[PBEsol ΔSCF on r²SCAN+rVV10 geometries] a-Al2O3 functionalized with OH at 7.2 groups/nm², F atom (in a molecule with no bond to the surface; bonded to S; F-S 1.55 Å; one of 2 alike) of intact adsorbed SF4, surface coverage 0.90 nm⁻² (remark: not checked against measurements; one small patch, and a learned potential made the glass; the surface is metastable, as it has a lower form; partly dissociated, with a bond stretched by over 18%; at best metastable, as a reacted form is lower; less sure, as electrons probably drifted into a level that the hole pulls down): F 1s core-level shift vs. gas-phase SF4 (F bonded to S, F–S bond length 1.56 Å) = -0.59 eV
[r²SCAN ΔSCF on r²SCAN+rVV10 geometries] clean AlN(10-10) slab, F atom (bonded to C, and to Al of the surface) of intact adsorbed hexafluorobutadiene, surface coverage 1.08 nm⁻² (remark: not checked against measurements; at best metastable, as a reacted form is lower): F 1s XPS chemical shift with respect to the F atom of gas-phase C4F6 that is bound to C and lies 1.35 Å from its non-hydrogen neighbour = -0.77 eV, initial-state part of the F 1s shift (relative to F bonded to C in gaseous C4F6, 1.35 Å from its heavy neighbour) = 1.09 eV, final-state (screening) part of the F 1s shift (relative to F bonded to C in gaseous C4F6, 1.35 Å from its heavy neighbour) = -1.86 eV
[PBEsol ΔSCF on r²SCAN+rVV10 geometries] (100)-oriented Si0.5Ge0.5 with a bare surface (tilted dimers, p(2×2) superstructure), F atom (in FN; bonded to N) of reacted NF3 (split into FN (on Ge and Si), F (on Si) and F (on Ge)), surface coverage 0.82 nm⁻² (remark: not checked against measurements; one random arrangement of the alloy; other products may be lower; less sure, as electrons probably drifted into a level that the hole pulls down): F 1s binding energy minus that of F bonded to N in gaseous NF3 = -5.31 eV
[r²SCAN ΔSCF on r²SCAN+rVV10 geometries] surface-hydroxylated m-HfO2(-111) (2.3 OH_t and 2.3 OH_br per nm²), F atom (in F3S; bonded to S; F-S 1.70 Å) of reacted SF4 (split into F3S (on O) and F (on Hf)), surface coverage 0.76 nm⁻² (remark: not checked against measurements; other products may be lower): core-level F 1s binding-energy shift relative to F bonded to S in gaseous SF4, a mean over 4 such atoms = -4.01 eV, ΔE_IS(F 1s) relative to F bonded to S in gaseous SF4, averaged over 4 such F atoms = -2.27 eV, final-state component of the F 1s core-level shift (CLS) vs. F bonded to S in gas-phase SF4, mean of 4 such atoms = -1.74 eV
[PBEsol ΔSCF on r²SCAN+rVV10 geometries] (101) surface of α-cristobalite SiO2 with a single-silanol density of 4.9 nm⁻², F atom (bonded to Nb) of intact adsorbed NbF5, surface coverage 0.61 nm⁻² (remark: not checked against measurements): core-level F 1s binding-energy shift relative to F bonded to Nb in gaseous NbF5, a mean over 5 such atoms = -0.77 eV
[r²SCAN ΔSCF on r²SCAN+rVV10 geometries] bare wurtzite ZnO(10-10), F atom (in FN; bonded to N) of reacted NF3 (split into FN (on O) and 2 × F (on Zn)), coverage 0.75 per nm² (remark: not checked against measurements; other products may be lower; less sure, as electrons probably drifted into a level that the hole pulls down): F 1s binding energy minus that of F bonded to N in gaseous NF3 = -4.20 eV, final-state contribution to the F 1s core-level shift relative to F bonded to N in gas-phase NF3 = -3.00 eV
[HSE06 ΔSCF on r²SCAN+rVV10 geometries] p(2×2) asymmetric-dimer reconstruction of clean Si(100), F atom (in FS; bonded to S) of reacted SF4 (split into FS (on Si) and 3 × F (on Si)), surface coverage 0.85 nm⁻² (remark: not checked against measurements; other products may be lower; less sure, as electrons probably drifted into a level that the hole pulls down): core-level F 1s binding-energy shift relative to F bonded to S in gaseous SF4, a mean over 4 such atoms = -4.05 eV